Computed values

According to r²SCAN, MgTa4Ir5 (P4/mmm) has an absorption of a small sphere in water (400 to 700 nm) of 10 μm²/μm³ and an absorption of a small sphere in water (700 to 1350 nm) of 7.4 μm²/μm³.
At the r²SCAN level, TiRuPt (Amm2) shows an interband ε2 (3 eV) of 29 and an interband ε2 (5 eV) of 9.1.
According to r²SCAN, Ca2Ni4IrSb3 (#115) has a plasma frequency of 3.64 eV, a rms Fermi velocity of 3.57 ×10⁵ m/s, a resistivity times mean free path of 14.8 ×10⁻¹⁶ Ω m², a lowest plasma frequency of 2.03 eV, a highest plasma frequency of 4.22 eV and a resistivity times mean free path along best axis of 11.1 ×10⁻¹⁶ Ω m².
At the r2SCAN+rVV10 level, Tl2Bi2NpS6 (#12) shows a mean electron effective mass of 5.10 m_e.
According to r2SCAN+rVV10, C6H18N2O6P2 (P21/c) has an energy above hull of 126 meV/atom, a cohesive energy of 4.27 eV/atom and a density of 1.67 g/cm³.
At the r2SCAN+rVV10 level, C13H10N2O4 (#2) shows a theoretical least direct gap of 2.45 eV.
At the r²SCAN level, Nb2Ni3Ga (#194) shows a width of hyperbolic range of 0.00 eV and a mean interband ε2 from 800 to 2500 nm of 52.
According to r²SCAN, ScCoGa (#189) has a log moment slope with log volume of 2.44 and a hydrostatic bulk modulus of 107 GPa.
According to r2SCAN shifted to the HSE06 gap, NaRaRhF6 (#149) has a refractive index at long wavelengths of 1.51, an electronic permittivity of 2.29, a refractive index at 589 nm of 1.53, a birefringence at long wavelengths of 0.006, a birefringence at 589 nm of 0.007 and a Abbe number of 60.
According to r2SCAN+rVV10, Sr2Ca4Bi3F2 (#139) has an electrons per atom (filled shells, Bi 6s) of 1.8, a band centre from the Fermi level (filled shells, Bi 6s) of -11.75 eV, an electrons per atom (filled shells, Bi 6p) of 4.9, a band centre from the Fermi level (filled shells, Bi 6p) of -3.22 eV, an electrons per atom (filled shells, F 2p) of 5.8 and a band centre from the Fermi level (filled shells, F 2p) of -8.96 eV.
According to HSE, SrIrN (P42/mmc) has a theoretical band gap with spin-orbit coupling of 0.00 eV.
At the r²SCAN level, Ag3Sc3SnSe8 (#166) shows an electrons per atom (filled shells, Ag 4d) of 9.9, a band centre from the Fermi level (filled shells, Ag 4d) of -3.20 eV, an electrons per atom (filled shells, Sc 3d) of 1.6, an electrons per atom (filled shells, Sn 5s) of 1.3, a band centre from the Fermi level (filled shells, Sn 5s) of -7.87 eV and an electrons per atom (filled shells, Sn 5p) of 2.0.
At the r2SCAN+rVV10 level, Bi2Cu2ScO4Se2 (#139) shows a volume of 15.8 Å³/atom.
According to r²SCAN, Ti3NbMn (#12) has a mean Bader basin volume (Ti) of 12.3 Å³, a mean Bader basin volume (Nb) of 23.1 Å³ and a mean Bader basin volume (Mn) of 18.7 Å³.
According to r2SCAN+rVV10, C14H14F3NO2 (#2) has a mean Bader charge (C) of 0.32 e, a mean Bader charge (H) of 0.09 e, a mean Bader charge (O) of -1.23 e, a mean Bader charge (N) of -1.25 e and a mean Bader charge (F) of -0.68 e.
According to r²SCAN, V5Mo4Zn (#123) has a theoretical band gap of 0.00 eV.
According to r²SCAN, FePdGa2 (P4/mmm) has a mean interband ε2 from 800 to 2500 nm of 19.
According to r2SCAN+rVV10, Sc2HfSb3 (I4/mmm) (remark: metallic, and in good metals electrons carry most of the heat) has a bulk over shear modulus of 1.74, a longitudinal sound speed of 4.55 km/s, a transverse sound speed of 2.59 km/s, a mean sound speed of 2.88 km/s, a Debye temperature of 295 K and a minimum lattice thermal conductivity of 0.64 W/(m K).
According to r²SCAN, Pd3Cu2Au4 (#12) has a mean Bader charge (Pd) of -0.02 e, a mean Bader charge (Cu) of 0.39 e and a mean Bader charge (Au) of -0.19 e.
According to r²SCAN, ErSi2 (P6/mmm) has a formation energy of -0.52 eV/atom.
At the HSE level, BaCaF5 (#47) shows a sizes of the largest moments within atomic spheres (F) of 0.47 μB.
According to r2SCAN+rVV10, Zn2AsBr (I-42d) has a mean Bader basin volume (Zn) of 16.8 Å³, a mean Bader basin volume (As) of 30.4 Å³ and a mean Bader basin volume (Br) of 33.8 Å³.
At the r²SCAN level, CoPdAs (P4/nmm) shows a plasma frequency of 2.80 eV, a rms Fermi velocity of 4.77 ×10⁵ m/s, a resistivity times mean free path of 31.4 ×10⁻¹⁶ Ω m², a lowest plasma frequency of 2.37 eV, a highest plasma frequency of 2.99 eV and a resistivity times mean free path along best axis of 27.4 ×10⁻¹⁶ Ω m².
According to r²SCAN, Tb4MgIr (#216) has a permittivity at 633 nm (ε1) of 0.67 and a permittivity at 633 nm (ε2) of 20.